[r2SCAN ΔSCF on r2SCAN+rVV10 geometries] amorphous SiO2 with 4.1 OH per nm², C atom (in C3H9OSi; bonded to 3 H and C) of the adsorbed product of the step O-H* + SiHMe(OEt)2 → O-SiHMe(OEt)* + EtOH, coverage 0.69 per nm² (remark: its lab check passed, but had no case like this; one small patch, and a learned potential made the glass; the surface is metastable, as it has a lower form; the product may have lower forms): C 1s BE (vs. E_vac of the adsorbate-free surface, one-point calibration to experiment) = 290.47 eV